DFT results

gaseous [FeI2]2 was studied in PBE0-D3(BJ) (remark: a ground state's spin is unsure), where its energy of the nonet relative to the singlet equals 11.9 kJ/mol. gaseous [FeCl2]2 was studied in ωB97M(2)//PBE0-D3(BJ) (remark: a ground state's spin is unsure), where its energy of the nonet relative to the singlet equals 8.5 kJ/mol.